When the reaction MoH2Cp2* → MoH2(cyclo[CCHCHCHCH])(Cp)* + H* on Mo(110) precovered with 11.4 H per nm² (1.75 nm² cell) is calculated with rev-vdW-DF2 (remark: this method missed its lab check on clean surfaces' barriers; the barrier may be far too high, as the path may not begin at the reactant's lowest pose; the clean surface's value is doubtful), the energy of the transition state less that on the clean surface, both relative to the gas is 1.26 eV.